Simulation summary

We ran GGA-PBE on a MnP-type PdGe(001) slab (9.5 Å film) and found that its surface formation energy is 1.2 J/m^2.
When an ε-Ti₂N(001) slab in P4₂/mnm, no. 136 (7.6 Å film) is calculated with GGA-PBEsol (remark: doubtful: it includes the strain energy of another functional's geometry), the surface formation energy is 3.0 J/m^2.
We ran PBE+D3(BJ) on an Al₂InGa₂P₃As₂(010) slab in Cm, no. 8 (8.0 Å film) (remark: doubtful: it includes the strain energy of another functional's geometry) and found that its surface formation energy is 0.9 J/m^2.
When the (010) surface of HfTi3N4 in C2/m (4.6 Å film) is calculated with r²SCAN (remark: doubtful: it includes the strain energy of another functional's geometry), the surface formation energy is 3.1 J/m^2.
When the (11-20) surface of Al5P3As2 in R3m (4.0 Å film) is calculated with LDA (remark: doubtful: it includes the strain energy of another functional's geometry), the surface formation energy is 0.8 J/m^2.
When an In₂SeS(100) slab in Pmn2₁, no. 31 (6.1 Å film) is calculated with BLYP+D3 (remark: doubtful: it includes the strain energy of another functional's geometry), the surface formation energy is 0.8 J/m^2.
When the (100) surface of ZrNiGe2 in Pmn21 (3.9 Å film) is calculated with GGA-PBE, the surface formation energy is 1.2 J/m^2.
When a wurtzite AlP(10-10) slab in P6₃mc, no. 186 (10.1 Å film) is calculated with AM05 (remark: doubtful: it includes the strain energy of another functional's geometry), the surface formation energy is 0.8 J/m^2.
We ran PET-OMat-S (machine-learned potential) on a NiAl₆(11-20) slab in R-3m, no. 166 (4.2 Å film) and found that its surface formation energy is 1.1 J/m^2.
When the (100) surface of In5As3Sb2 in I-4m2 (6.7 Å film) is calculated with GGA-PBEsol, the surface formation energy is 0.5 J/m^2.
We ran SevenNet-0 (machine-learned potential) on the (001) surface of Ni2GeSi in P21/m (11.3 Å film) and found that its surface formation energy is 1.0 J/m^2.
We ran PET-OMat-S (machine-learned potential) on a CoTi(110) slab in Pm-3m, no. 221 (6.2 Å film) and found that its surface formation energy is 1.8 J/m^2.
We ran LDA on a L12 PtNi₃(111) slab (6.3 Å film) (remark: doubtful: it includes the strain energy of another functional's geometry) and found that its surface formation energy is 2.7 J/m^2.
When a HfSi₄C₅(100) slab in I-4, no. 82 (3.5 Å film) is calculated with LDA (remark: doubtful: it includes the strain energy of another functional's geometry), the surface formation energy is 2.8 J/m^2.
We ran MACE-MPA-0 (machine-learned potential) on a tetragonal Zr₂Fe(101) slab (8.3 Å film) and found that its surface formation energy is 1.8 J/m^2.
We ran MACE-MPA-0 (machine-learned potential) on an AgCuIn₄(100) slab in I422, no. 97 (10.2 Å film) and found that its surface formation energy is 0.5 J/m^2.
We ran PET-OMat-S (machine-learned potential) on a MgHg₂(110) slab in I4/mmm, no. 139 (8.3 Å film) and found that its surface formation energy is 0.3 J/m^2.
We ran PET-OMat-S (machine-learned potential) on a Ti₂Pt₂GeSi(11-20) slab in R3m, no. 160 (10.4 Å film) and found that its surface formation energy is 1.9 J/m^2.
We ran GGA-PBEsol on the (010) surface of AgBiS in Pnma (8.8 Å film) (remark: doubtful: it includes the strain energy of another functional's geometry) and found that its surface formation energy is 0.4 J/m^2.
When a MoSiO₄(100) slab in Cmmm, no. 65 (9.5 Å film) is calculated with GGA-PBE, the surface formation energy is 1.3 J/m^2.
We ran PET-OMat-S (machine-learned potential) on a LiYS₂(11-20) slab in R-3m, no. 166 (3.9 Å film) and found that its surface formation energy is 0.7 J/m^2.
We ran GGA-PBEsol on a CoNiCu(100) slab in Imm2, no. 44 (6.2 Å film) and found that its surface formation energy is 2.5 J/m^2.
When a Ba₂AgSb(110) slab in Fm-3m, no. 225 (8.7 Å film) is calculated with GGA-PBE (remark: doubtful: it includes the strain energy of another functional's geometry), the surface formation energy is 0.4 J/m^2.
We ran GGA-PBE on the (100) surface of Hf3Zr2N5 in C2/m (18.6 Å film) and found that its surface formation energy is 2.4 J/m^2.